Simulation summary

an Au(001) coating on orthorhombic perovskite-type LaScO₃(001) was studied in r2SCAN+rVV10 with HSE06 band edges, where its Schottky barrier to the conduction band equals 3.20 eV. PdSi on a Si(110) substrate was studied in r2SCAN with HSE06 band edges (remark: this method failed its lab check), where its Schottky barrier to the conduction band equals 0.64 eV and its Schottky barrier to the valence band equals 0.48 eV.